According to DFT (r2SCAN), the Pt-In-Sn compound Pt12InSn3 (P4/mmm) has a minimum platinum–tin bond distance d_min of 2.81 Å, a nearest-neighbour Pt–Pt distance of 2.83 Å and a minimum platinum–indium bond distance d_min of 2.84 Å.